Calculated properties

Compound	Symmetry	System	Functional	Remark	Electron band mass [m_0]	measured
AlBN2	P3m1	(0001) plane strained biaxially by -2%	GGA-PBE	-	0.50	-
VI2	P-3m1	-	LDA (VWN)	doubtful	0.73	-
LiNa2CuS2	P-6m2	-	GGA-PBEsol	-	0.14	-
Si2GeO6	C2	(001) plane strained biaxially by +2.25%	GGA-PBEsol	-	0.53	-
ZrSi3O8	P2/m	-	r²SCAN	-	0.91	-
SiSn	P3m1	-	LDA	doubtful	0.15	-
Ti5SiN8	F-43m	-2% biaxial strain in the (001) plane	mBJ	-	0.42	-
Pb2SnTiO6	R3m	-	GGA-PBEsol	-	0.85	-
Ga2InN3	R3	[0001] axis strained uniaxially by +1.6%	GGA-PBEsol	-	0.09	-
Mg3SSe2	I-4m2	-	GGA-PBE	-	0.22	-
rock-salt AgCl	Fm-3m	P = 1 GPa	GGA-PBEsol	-	0.25	AgCl (Fm-3m) at ambient pressure: electron mass 0.431 m_e (polaron mass, low temperature, cyclotron resonance)
calcite-type GaBO3	R-3c	-1.2% biaxial strain in the (0001) plane	r²SCAN	-	0.59	-
SnSiO4	P321	-	GGA-PBE	-	0.50	-
W3MoS4Se4	Pm	-	LDA	doubtful	0.62	-
Zn4Ga2O7	P6_3/mmc	[11-20] axis strained uniaxially by +1.5%	GGA-PBEsol	-	0.17	-
SnO2	P6_222	-	PBEsol+D3(BJ)	-	0.40	SnO2 (rutile, P42/mnm): electron mass 0.24 m_e
Ti4N4SO	Cm	sheared by +3.38% between the [001] and [010] axes	GGA-PBEsol	-	1.03	-
K3SbS4	I-43m	-	LDA	-	0.45	-
cubic double perovskite ScPb2SbO6	-	-	r²SCAN	-	0.31	-
LiBaLaTeO6	F-43m	P = 4 GPa	GGA-PBEsol	-	1.07	-
Mg2CaHgO4	R3m	at 10 GPa	PBE+D3(BJ)	-	0.40	-
NaLaPb2O6	I-42m	constrained to the NaLaTi2O6 lattice	mBJ	-	0.35	-
GeBi2Sb2Te7	P3m1	(0001) plane strained biaxially by -0.8%	optB88-vdW	-	0.13	-
NaBiHf2O6	Fm-3m	-	r²SCAN	doubtful	0.28	-